DFT results

Ni2CuAl in Fm-3m | DFT (r2SCAN) | reflectance (450 nm) 50 % | reflectance (550 nm) 56 % | reflectance (633 nm) 60 % | reflectance (650 nm) 60 %
C14H14N8S4 in P21/c | r2SCAN+rVV10 | volume 10.9 Å³ per atom
Rb2AgYF6 in P21/c | DFT (r2SCAN) | field gradient Vzz (Rb) -2.31 ×10²¹ V/m² | field gradient's asymmetry (Rb) 0.67 | quadrupole coupling size (Rb) 7.45 MHz | highest NQR line (Rb) 4.00 MHz | field gradient Vzz (Ag) -0.77 ×10²¹ V/m² | field gradient's asymmetry (Ag) 0.96
NaAg2RuBr8 in P2/m | r2SCAN+rVV10 | states at the Fermi level per eV per atom of its element (Ag 4d) 0.50 | states at the Fermi level per eV per atom of its element (Ru 4d) 1.33 | states at the Fermi level per eV per atom of its element (Br 4p) 0.40
Na3LiMo2O8·6H2O in R3c | DFT (r2SCAN) | bulk modulus 31 GPa
RbCaMnI5 in C2/c | r2SCAN+U+rVV10 | energy of formation -1.40 eV per atom
BaAl2Te4 in I422 | r2SCAN+rVV10 | electrons per atom (filled shells, Ba 5p) 6.0 | band centre from the valence band top (filled shells, Ba 5p) -13.00 eV | electrons per atom (filled shells, Al 3p) 1.8 | electrons per atom (filled shells, Te 5s) 1.7 | band centre from the valence band top (filled shells, Te 5s) -10.28 eV | electrons per atom (filled shells, Te 5p) 4.7
Li2TlVSe4 in I-42m | r2SCAN+rVV10 | electron mass (in the ab plane) 2.5 m_e | electron mass (along c) 0.98 m_e
ordered Sr0.75Ca0.25S in Cmmm | r2SCAN + SOC | r2SCAN gap with the coupling 2.81 eV
BaNi3 in P63/mmc | DFT (r2SCAN) | field gradient Vzz (Ba) -15.9 ×10²¹ V/m² | field gradient's asymmetry (Ba) 0.00 | quadrupole coupling size (Ba) 90.8 MHz | highest NQR line (Ba) 45.4 MHz
Tl2RuBrCl5 in Fmm2 | hybrid DFT (HSE06) | theoretical band gap 1.43 eV
Ba2CeMg2Bi4 in C2/m | r2SCAN+rVV10 | net moment 0.00 μB per atom
Li2YBiTe4 in P2/m | r2SCAN+rVV10 | energy above hull 10 meV/atom | cohesive energy 3.58 eV/atom | density 5.90 g/cm³ | formation energy with spin-orbit coupling -1.023 eV/atom
Cs2In7Bi in P-4m2 | DFT (r2SCAN) | interband ε2 (3 eV) 14 | interband ε2 (5 eV) 3.6
Ti3FeNi2 in Cmmm | DFT (r2SCAN) | volume 13.4 Å³ per atom
CaAl2Se4 in P4/nbm | r2SCAN+rVV10 | distance to the next valence band 0.00 eV